DFT results

Calculations on orthorhombic ZrPt<sub>2</sub> (space group No. 62) with r2SCAN yield a zirconium 4d density of states at the Fermi energy per eV per zirconium atom of 0.40 and a platinum 5d density of states at the Fermi energy per eV per platinum atom of 0.14.